Relaxed structures from a DFT study of these cases:
- solid Ga(C9H15N2)2(Me) (C9H15N2 has SMILES CC(C)(C)NCc1ccc[n-]1); molecular crystal, hypothetical packing copied from the Al analogue
- gaseous Ga(C9H15N2)2(Me) (C9H15N2 has SMILES CC(C)(C)NCc1ccc[n-]1); hypothetical packing copied from the Al analogue

They can include metastable forms, forms that only their symmetry keeps from distorting, and reference structures, such as a clean host or a free molecule. Many lattices were held, and may come from another functional.

The crystal (GaC19H33N4), relaxed in rev-vdW-DF2 with the lattice free:
{"group": "P2_1/c", "cell": {"a": 15.694, "b": 14.769, "c": 17.543, "beta": 99.48}, "sites": [["C", "4e", 0.0103, 0.0862, 0.0906], ["C", "4e", 0.0118, 0.1651, 0.5645], ["C", "4e", 0.0224, 0.028, 0.6494], ["C", "4e", 0.0355, 0.6069, 0.8832], ["C", "4e", 0.0775, 0.1301, 0.2069], ["C", "4e", 0.0909, 0.1743, 0.2845], ["C", "4e", 0.0942, 0.0543, 0.098], ["C", "4e", 0.0947, 0.2016, 0.9155], ["C", "4e", 0.1065, 0.6259, 0.7628], ["C", "4e", 0.12, 0.5707, 0.9291], ["C", "4e", 0.1289, 0.7, 0.7112], ["C", "4e", 0.1371, 0.0822, 0.1721], ["C", "4e", 0.15, 0.7004, 0.6375], ["C", "4e", 0.1529, 0.1853, 0.8549], ["C", "4e", 0.1576, 0.6567, 0.1848], ["C", "4e", 0.1597, 0.0834, 0.8403], ["C", "4e", 0.1683, 0.7079, 0.1206], ["C", "4e", 0.1932, 0.6845, 0.4296], ["C", "4e", 0.2439, 0.2231, 0.8838], ["C", "4e", 0.2629, 0.0932, 0.5916], ["C", "4e", 0.3118, 0.5097, 0.5731], ["C", "4e", 0.3273, 0.521, 0.8893], ["C", "4e", 0.3288, 0.2405, 0.6407], ["C", "4e", 0.3323, 0.0257, 0.3214], ["C", "4e", 0.3476, 0.6132, 0.8764], ["C", "4e", 0.3481, 0.1409, 0.6256], ["C", "4e", 0.3623, 0.5818, 0.3118], ["C", "4e", 0.3641, 0.6186, 0.8013], ["C", "4e", 0.3828, 0.7451, 0.0869], ["C", "4e", 0.3878, 0.695, 0.7526], ["C", "4e", 0.4029, 0.6119, 0.3859], ["C", "4e", 0.4125, 0.1356, 0.5688], ["C", "4e", 0.415, 0.0043, 0.6992], ["C", "4e", 0.425, 0.5382, 0.2775], ["C", "4e", 0.465, 0.7178, 0.6357], ["C", "4e", 0.478, 0.2043, 0.3283], ["C", "4e", 0.4847, 0.1604, 0.9146], ["C", "4e", 0.4886, 0.5856, 0.3937], ["Ga", "4e", 0.1021, 0.7047, 0.3412], ["Ga", "4e", 0.3932, 0.5297, 0.6689], ["H", "4e", 0.0065, 0.0119, 0.3083], ["H", "4e", 0.0075, 0.1818, 0.7162], ["H", "4e", 0.0277, 0.1803, 0.894], ["H", "4e", 0.0307, 0.7172, 0.9667], ["H", "4e", 0.0319, 0.1699, 0.3108], ["H", "4e", 0.0331, 0.5182, 0.1026], ["H", "4e", 0.0343, 0.1217, 0.5208], ["H", "4e", 0.0425, 0.5798, 0.4578], ["H", "4e", 0.0685, 0.1993, 0.5978], ["H", "4e", 0.0717, 0.5706, 0.7287], ["H", "4e", 0.0858, 0.0528, 0.6781], ["H", "4e", 0.0936, 0.2264, 0.4317], ["H", "4e", 0.0952, 0.0528, 0.8242], ["H", "4e", 0.1068, 0.5399, 0.9832], ["H", "4e", 0.1185, 0.1628, 0.9684], ["H", "4e", 0.1213, 0.0155, 0.0551], ["H", "4e", 0.1424, 0.1362, 0.3223], ["H", "4e", 0.1495, 0.5186, 0.8969], ["H", "4e", 0.1506, 0.6413, 0.6006], ["H", "4e", 0.1574, 0.2233, 0.7427], ["H", "4e", 0.1643, 0.5842, 0.1944], ["H", "4e", 0.1655, 0.5966, 0.797], ["H", "4e", 0.1678, 0.625, 0.9443], ["H", "4e", 0.1693, 0.6917, 0.4846], ["H", "4e", 0.1869, 0.6819, 0.0677], ["H", "4e", 0.1929, 0.0492, 0.8928], ["H", "4e", 0.1977, 0.07, 0.7938], ["H", "4e", 0.203, 0.0662, 0.1989], ["H", "4e", 0.2163, 0.0972, 0.6323], ["H", "4e", 0.2196, 0.6158, 0.4264], ["H", "4e", 0.233, 0.1262, 0.5373], ["H", "4e", 0.243, 0.2035, 0.3951], ["H", "4e", 0.2458, 0.7333, 0.4282], ["H", "4e", 0.2581, 0.558, 0.5686], ["H", "4e", 0.2724, 0.0212, 0.5788], ["H", "4e", 0.2729, 0.1894, 0.9381], ["H", "4e", 0.2849, 0.0592, 0.0735], ["H", "4e", 0.2867, 0.2469, 0.6851], ["H", "4e", 0.2869, 0.2108, 0.841], ["H", "4e", 0.2945, 0.2274, 0.0876], ["H", "4e", 0.2958, 0.5942, 0.2846], ["H", "4e", 0.3116, 0.0081, 0.4423], ["H", "4e", 0.3227, 0.0972, 0.3081], ["H", "4e", 0.3296, 0.7249, 0.7176], ["H", "4e", 0.3379, 0.7004, 0.5641], ["H", "4e", 0.343, 0.104, 0.7377], ["H", "4e", 0.3434, 0.5171, 0.5218], ["H", "4e", 0.3483, 0.698, 0.1196], ["H", "4e", 0.3508, 0.669, 0.9172], ["H", "4e", 0.3674, 0.5363, 0.1595], ["H", "4e", 0.3734, 0.6497, 0.4279], ["H", "4e", 0.3853, 0.17, 0.5144], ["H", "4e", 0.3889, 0.2215, 0.1602], ["H", "4e", 0.4009, 0.7077, 0.0376], ["H", "4e", 0.4159, 0.2299, 0.2974], ["H", "4e", 0.4216, 0.7492, 0.7887], ["H", "4e", 0.4268, 0.0653, 0.5543], ["H", "4e", 0.4286, 0.1269, 0.8798], ["H", "4e", 0.4588, 0.0949, 0.0582], ["H", "4e", 0.4611, 0.2043, 0.9575], ["H", "4e", 0.4645, 0.1576, 0.3738], ["H", "4e", 0.4739, 0.1687, 0.5931], ["H", "4e", 0.4743, 0.6077, 0.5537], ["H", "4e", 0.4765, 0.0016, 0.6765], ["H", "4e", 0.4907, 0.6652, 0.2128], ["H", "4e", 0.4969, 0.141, 0.7664], ["N", "4e", 0.0006, 0.6324, 0.3433], ["N", "4e", 0.0531, 0.6667, 0.8175], ["N", "4e", 0.1133, 0.228, 0.7799], ["N", "4e", 0.1335, 0.713, 0.2399], ["N", "4e", 0.3547, 0.5339, 0.7677], ["N", "4e", 0.388, 0.1008, 0.7013], ["N", "4e", 0.4434, 0.6562, 0.6987], ["N", "4e", 0.4973, 0.0407, 0.172]]}

A free molecule (19 C, 1 Ga, 33 H and 4 N atoms), relaxed in rev-vdW-DF2:
57
pbc="F F F"
H -2.834 -2.126 4.123
H -2.305 3.726 -2.921
H -1.413 0.204 4.285
H 0.133 2.654 -3.516
H -3.158 -2.612 1.467
H -3.57 1.904 -1.337
H 1.04 0.36 2.03
H -1.185 1.766 0.749
H -0.763 2.062 2.452
H 0.971 3.111 3.072
H 2.592 3.595 2.535
H 2.347 1.992 3.272
H 3.348 0.794 1.246
H 3.71 2.417 0.612
H 2.805 1.253 -0.394
H 0.754 2.778 -0.689
H 1.81 3.991 0.092
H 0.171 3.705 0.713
H 0.948 -2.826 -2.963
H -0.442 -3.37 -1.983
H 1.152 -4.134 -1.785
H 1.285 -3.685 0.688
H 0.864 -2.072 1.322
H -0.387 -3.084 0.57
H 2.817 -1.188 -0.124
H 3.09 -2.821 -0.781
H 2.818 -1.462 -1.889
H 1.454 0.315 -2.259
H 0.346 -0.795 -3.097
H -3.964 -2.169 -1.383
H -2.691 -3.367 -1.048
H -2.689 -2.46 -2.589
H 0.5 -0.277 -0.186
C -2.456 -1.529 3.297
C -1.922 2.762 -2.598
C -1.715 -0.32 3.38
C -0.649 2.205 -2.907
C -2.634 -1.791 1.95
C -2.586 1.847 -1.794
C -1.468 0.108 2.081
C -0.596 0.971 -2.275
N 0.696 0.981 1.286
N -2.035 -0.797 1.199
N -1.775 0.753 -1.597
C -0.714 1.316 1.637
C 1.896 2.744 2.604
C 2.95 1.62 0.633
C 1.053 3.213 0.277
C 0.64 -3.178 -1.967
C 0.672 -2.789 0.509
C 2.522 -1.889 -0.919
C 1.632 2.146 1.211
C 0.436 -0.113 -2.234
C 1.018 -2.19 -0.859
C -2.893 -2.39 -1.511
N 0.222 -0.913 -0.988
Ga -1.847 -0.944 -0.7
